Computed values

Within r2SCAN+rVV10, Ge<sub>2</sub>As<sub>2</sub>Te<sub>5</sub>(0001) on a BaS<sub>3</sub>(101) substrate, fit 2 is found to have a work of separation of 0.355 J m-2, a d<sub>min</sub> (film–substrate) of 3.27 Å and a potential step due to the interface dipole of 0.283 eV. Ag(111) in contact with VN(001) (rock salt structure) was studied in r2SCAN+rVV10, where its work of separation equals 1.39 J m-2, its W<sub>ad</sub> (capped at 2γ_metal) equals 1.39 J m-2, its contact angle (CA) equals 83.0 degrees and its vertical distance across the interface equals 2.50 Å. Within r2SCAN+rVV10, TlI(010) on a MoSe<sub>2</sub>(0001) substrate is found to have a work of separation of 0.314 J m-2, a d<sub>min</sub> (film–substrate) of 3.51 Å and a potential step due to the interface dipole of -0.108 eV. Ag(111) in contact with Ti-terminated Ti<sub>3</sub>AlC<sub>2</sub>(0001) (312 MAX structure) was studied in r2SCAN+rVV10, where its work of separation equals 3.23 J m-2, its W<sub>ad</sub> (capped at 2γ_metal) equals 2.48 J m-2, its contact angle (CA) equals 0 degrees and its vertical distance across the interface equals 2.44 Å.